Calculated properties

Al2 As1 P1 (P4̄m2); LAK; highest Γ-point phonon frequency of the simulation cell: 420.8 cm^-1; alloy formation enthalpy from the F4̄3m parent compounds AlP and AlAs: 9.942 meV atom⁻¹
Al1 In1 N2 (P4̄m2); PW91; highest Γ-point phonon frequency of the simulation cell: 634.2 cm^-1
CsCdIBr2 (P4/mmm); DFT-r2SCAN; highest Γ-point phonon frequency of the simulation cell: 162.0 cm^-1
Ga1 In1 N2 (P4̄m2); GFN1-xTB (tight binding); highest Γ-point phonon frequency of the simulation cell: 444.4 cm^-1; alloy formation enthalpy from the F4̄3m parent compounds GaN and InN: -63.43 meV atom⁻¹
Ge2Sb2Se2TeS2 (Cm); SevenNet-0 (machine-learned potential); highest Γ-point phonon frequency of the simulation cell: 234.9 cm^-1
Cd4 S3 Te1 (Pmm2); DFT-r2SCAN; highest Γ-point phonon frequency of the simulation cell: 281.9 cm^-1
Al4 O1 S1 Se1 Te1, freestanding sheet; MACE-MPA-0+D3(BJ) (machine-learned potential); highest Γ-point phonon frequency of the simulation cell: 574.2 cm^-1; mixing enthalpy ΔH_mix with respect to Al₄TeSeS₂ and Al₄TeSeO₂ in the same 2D structure: 25.61 meV atom⁻¹
S1 Sr2 Te1 (P4/mmm); DFT-r2SCAN; highest Γ-point phonon frequency of the simulation cell: 168.9 cm^-1; alloy formation enthalpy from the Fm3̄m parent compounds SrTe and SrS: 105.2 meV atom⁻¹
S3 Sb2 Y4 (P6̄m2); optB88-vdW; highest Γ-point phonon frequency of the simulation cell: 343.8 cm^-1
Al2 In1 N8 Sc5 (Cmm2); PET-MAD-S 1.6+D3(BJ) (machine-learned potential); highest Γ-point phonon frequency of the simulation cell: 725.9 cm^-1; alloy formation enthalpy from the Cmm2 parent compounds Sc₅Al₃N₈ and Sc₅In₃N₈: 33.04 meV atom⁻¹
Ba1 Hf1 O6 Sr1 Zr1 (Cm); DFT-PBEsol; highest Γ-point phonon frequency of the simulation cell: 800.5 cm^-1; alloy formation enthalpy from the Imm2 parent compounds BaSrHf₂O₆ and BaSrZr₂O₆: 0.139 meV atom⁻¹
CuAu-I AlGaAs₂; PBEsol+D3(BJ); highest Γ-point phonon frequency of the simulation cell: 382.1 cm^-1; alloy formation enthalpy from the F4̄3m parent compounds GaAs and AlAs: 3.761 meV atom⁻¹